With r²SCAN+rVV10, we obtain for cubic C1 Cd1 Y3 in Pm-3m a volume of 24 Å³/atom.

With r²SCAN, from the Fermi surface, we obtain for BaCu3Te3 in P63/m a mean plasma frequency of 2.13 eV.